Computed values

(10-1)-oriented triclinic Nb3S5 surface (P1, triclinic) by r²SCAN+rVV10 => surface energy 0.84 J/m2
cubic ZnMg3Se4 (P-43m, cubic) by DD-r²SCANH with spin-orbit coupling => calculated band gap 3.92 eV